Computed values

r2SCAN+rVV10 run on hydroxylated rutile SnO2(110), with 4.7 terminal OH and 4.7 bridging OH per nm², C atom (in C2H6GaO; bonded to 3 H and C) of the adsorbed product of the step O-GaEt2* + H2O → O-GaEt(OH)* + C2H6 (earlier: GaEt3 binds at O-H and loses Et as C2H6), coverage 0.78 per nm² (remark: the product may have lower forms) finished: length of the C–H bond = 1.09 angstrom, C–C bond length = 1.53 angstrom, z coordinate relative to the highest non-hydrogen atom of the slab without adsorbate = 2.2 angstrom
r2SCAN+rVV10 run on pristine α-Al2O3(0001), C atom (bonded to 2 H and 2 F) of intact adsorbed CH2F2, coverage 0.73 per nm² finished: length of the C–H bond = 1.09 angstrom, min. C-F bond distance = 1.33 angstrom, distance from C to its farthest bonded F neighbor = 1.47 angstrom, z coordinate relative to the highest non-hydrogen atom of the slab without adsorbate = 2.5 angstrom
r2SCAN+rVV10 run on bare Ta(110), C atom (bonded to 3 H and Si; one of 3 alike) of intact adsorbed SiMe3(NMe2), coverage 0.81 per nm² finished: length of the C–H bond = 1.09 angstrom, length of the C–Si bond = 1.87 angstrom, z coordinate relative to the highest non-hydrogen atom of the slab without adsorbate = 5.4 angstrom
r2SCAN+rVV10 run on clean monoclinic ZrO2(-111) slab, C atom (bonded to 3 H and C) of intact adsorbed BuSH, coverage 0.75 per nm² (remark: at best metastable, as a reacted form is lower) finished: length of the C–H bond = 1.09 angstrom, C–C bond length = 1.52 angstrom, z coordinate relative to the highest non-hydrogen atom of the slab without adsorbate = 3.1 angstrom
r2SCAN+rVV10 run on α-cristobalite SiO2(101) with 4.9 Q³ silanols/nm², C atom (in a molecule with no bond to the surface; bonded to H, 2 C and Ir; C-C 1.43 to 1.52 Å, C-Ir 2.12 Å; one of 4 alike) of intact adsorbed (1,5-cyclooctadiene)(ethylcyclopentadienyl)iridium, coverage 0.61 per nm² finished: length of the C–H bond = 1.09 angstrom, z coordinate relative to the highest non-hydrogen atom of the slab without adsorbate = 3.0 angstrom
r2SCAN+rVV10 run on Ge(100)-(2×1):H with H–Ge–Ge–H dimers, C atom (in C2H6In; bonded to 3 H and In; one of 2 alike) of the adsorbed product of the step Ge-H* + InMe3 → Ge-InMe2* + CH4, coverage 0.78 per nm² (remark: the product may have lower forms) finished: length of the C–H bond = 1.09 angstrom, length of the C–In bond = 2.16 angstrom, z coordinate relative to the highest non-hydrogen atom of the slab without adsorbate = 2.7 angstrom
r2SCAN+rVV10 run on pristine (10-10) facet of β-phase Si3N4, C atom (bonded to 3 H and N; one of 2 alike) of intact adsorbed SiMe3(NMe2), coverage 0.76 per nm² (remark: a bond of the surface opens) finished: length of the C–H bond = 1.09 angstrom, length of the C–N bond = 1.50 angstrom, z coordinate relative to the highest non-hydrogen atom of the slab without adsorbate = 2.5 angstrom
r2SCAN+rVV10 run on p(2×2) asymmetric-dimer phase of clean Si0.5Ge0.5(100), C atom (bonded to 3 H and N; one of 2 alike) of intact adsorbed HNMe2, coverage 0.82 per nm² (remark: one random arrangement of the alloy) finished: length of the C–H bond = 1.09 angstrom, length of the C–N bond = 1.48 angstrom, z coordinate relative to the highest non-hydrogen atom of the slab without adsorbate = 1.1 angstrom